Calculated properties

GGA-PBE run on Σ7(21-30) zirconium bicrystal with two Cu impurity atoms at the interface finished: γ_GB = -0.143 J/m^2, ΔE_seg = -0.982 eV per solute, E_seg of the least bound solute = -1.14 eV, GB expansion = 0.636 Å
r²SCAN run on RbZnP3O9 in R32 finished: V/N = 16.0 Å³/atom
r2SCAN+rVV10 run on Ba2TeF2 in P-3m1 finished: D_calc = 5.14 g cm⁻³, E_compound − E_competing phases = 101 meV atom⁻¹, cohesive energy (E_coh) = 5.04 eV per atom
r²SCAN run on Ag11Sb in P-3m1 (remark: with spin-orbit coupling) finished: E_compound − E_competing phases = 31 meV atom⁻¹
GGA-PBE run on KNi5TlS2 in P4/mmm finished: V/N = 16.2 Å³/atom
Our DFT code (PBEsol) run on Si wafer with 1×10¹⁸ atoms/cm³ B in the bulk and 1×10²¹ atoms/cm³ P initially in the top 20 nm after a 1250 °C, 0.01 s drive-in finished: sheet resistance R_sq = 179 Ω/sq, activated dopant concentration at the surface = 42.6 10¹⁹ cm⁻³
learned potential, on a structure that it relaxed and DFT didn't run on Rh6PbGe4 (20-21) surface in P-6m2 finished: N adsorption energy from a machine-learned potential (structure relaxed with the same potential) = -0.22 eV, O adsorption energy from a machine-learned potential (structure relaxed with the same potential) = 0.50 eV, adsorption energy of N relative to that of O from a machine-learned potential (structures relaxed with the same potential) = -0.72 eV
HSE (33% exact exchange) defect and phase energies in mass action run on 500 °C-annealed ZnS with a ZnSe content of 15% and sodium doping of 10^16.4 cm⁻³ (growth conditions: 1000 °C, anion share 1, 10^−1 bar hydrogen) (remark: hydrogen from H2 or its compound with the anion, whichever gives it the lower chemical potential) finished: supersaturation (μ − μ_sat) = -0.161 eV
GGA-PBE run on CsIr2Si2 in I4/mmm finished: V/N = 24.6 Å³/atom
HSE with exchange set by host (25% Si, 33% Ge) run on SiGe grown at 700 °C with 20% Ge and Ga doping of 10^19.15 cm⁻³ (remark: an upper limit) finished: log₁₀ of the concentration of compensating charges in cm⁻³ = 12
VASP (PBEsol with hybrid band edges) run on WS2–WSe2 alloy (5% WSe2) doped with Ta to 10^19 cm⁻³ and grown at 525 °C, anion share 0.6 and a hydrogen partial pressure of 10^0 bar (remark: hydrogen from H2 or its compound with the anion, whichever gives it the lower chemical potential; in holes, at the solubility limit) finished: common logarithm of the doping limit per cubic centimetre = 19.47
Our DFT code (LDA) run on NbN-gated GaN with a 12-monolayer nitride barrier (layer sequence 9×Al, 1×In, 2×Al) and In in channel monolayer 3 at strain ε = +0% (remark: planes in order from the GaN) finished: sheet carrier density = 18.1 10¹²/cm², minimum rumpling of a nitride plane = 0.55 Å, two-dimensional electron gas (2DEG) depth = 5.49 Å, intersubband energy separation ΔE = 0.956 eV
Our DFT code (PBEsol) run on GaN: the GaN(10−10) surface with 1 B and 2 O added, and 1 N removed, structure 12f1bf finished: ΔE vs. initial structure = -0.56 eV
PET-MAD run on ZrGeSb (001) surface in P4/nmm finished: H2 dissociation TS energy from a machine-learning potential on structures it optimized = 0.98 eV, E_ads(dissociated H2, adjacent fragments, MLIP//MLIP) = 0.01 eV
r2SCAN+rVV10 run on rhombohedral CaC6 (0001) surface, a different cut finished: vacuum work function = 3.18 eV
HSE run on delafossite CuAlO2 in R-3m finished: ΔH_f = -2.19 eV per atom
GGA-PBE run on Al(0.3% Ca) with Σ5(310) grain boundaries and 46 nm grain size finished: seg. energy = -1.51 eV
HSE (25% exact exchange in Si, 33% in Ge) defect energies with mass action run on Ge–45% Si alloy with gallium doping of 10^20.55 cm⁻³, grown at 600 °C under a hydrogen partial pressure of 10^−1 bar and post-annealed at 300 °C finished: common logarithm of the number of holes per cubic centimeter = 20.55
r2SCAN+rVV10 run on AlB2-type ZrB2 (11-20) surface finished: γ_surf = 3.87 J/m^2
r2SCAN+rVV10 run on ThTlPb4 in P4/mmm finished: volumetric elastic modulus = 52 GPa, shear modulus G = 15 GPa, modulus of elasticity in tension = 42 GPa
Our DFT code (PBEsol) run on Si: silicon with 2 B and 1 Pt added, and 1 Si removed, in charge state −2, structure f37cb0 finished: ΔE vs. initial structure = 0.06 eV
r²SCAN run on NpSbTe in P4/nmm finished: V/N = 29.5 Å³/atom
r²SCAN run on Ba6Ta2O11 in Cm finished: theoretical E_g^dir = 3.85 eV
PET-MAD, on a structure that it relaxed and DFT didn't run on ScIr2Si2 (001) surface in I4/mmm finished: N adsorption energy from a machine-learned potential (structure relaxed with the same potential) = -0.61 eV